Simulation summary

Task: estimate the rev-vdW-DF2 result for atomic O adsorbed on Mo(110) precovered with 1.1 PhEt per nm² (1.75 nm² cell, PhEt: ethylbenzene) (remark: this method missed its lab check on clean surfaces).
Answer: formation energy (against H2O(g) and H2(g)) -1.85 eV

Q: What does rev-vdW-DF2 give for CCO adsorbed on Ni(111) (remark: this method missed its lab check)?
A: The formation energy (against CH4(g), H2O(g) and H2(g)) is 2.99 eV.

Q: What does HSE06 hybrid DFT give for a Si vacancy near the interface of SiO2 on Si0.75Ge0.25(001) strained to Si (8.9 Å into the Si0.75Ge0.25 from interface 2, at a site bonded to 1 Ge + 3 Si, Fermi level at the VBM of Si0.75Ge0.25, against Si) (remark: one site in one model; not checked against measurements)?
A: The formation energy (charge +2) is 4.20 eV and the formation energy (charge 0) is 3.76 eV.

Task: estimate the r2SCAN+rVV10//rev-vdW-DF2 result for CH2CHC adsorbed on Si-terminated ZrSi2(021) (axes c < a < b) (remark: the same calculation in rev-vdW-DF2 missed its lab check).
Answer: formation energy (against CH4(g) and H2(g)) 3.23 eV

Q: What does RPBE//rev-vdW-DF2 give for CH₃CHNHCH₃/NiSi(111) with mixed Ni/Si termination (remark: the same calculation in rev-vdW-DF2 missed its lab check)?
A: The formation energy (against CH4(g), NH3(g) and H2(g)) is 2.56 eV.

Task: estimate the RPBE//rev-vdW-DF2 result for TaNBr adsorbed on the N termination of epsilon-TaN(101̄1) (remark: the same calculation in rev-vdW-DF2 missed its lab check).
Answer: formation energy (against Ta(s), HBr(g), NH3(g) and H2(g)) -2.40 eV

Q: What does rev-vdW-DF2 give for Sc(C₂H₅)Cl₂/Al₃Sc(111) with mixed Al/Sc termination (remark: this method missed its lab check)?
A: The formation energy (against Sc(s), CH4(g), HCl(g) and H2(g)) is -4.03 eV.

Q: What does RPBE//rev-vdW-DF2 give for Mo(N(CH3)2)3(NH) adsorbed on Mo/N-terminated β-Mo2N(001) (remark: the same calculation in rev-vdW-DF2 missed its lab check)?
A: The formation energy (against Mo(s), CH4(g), NH3(g) and H2(g)) is 6.55 eV.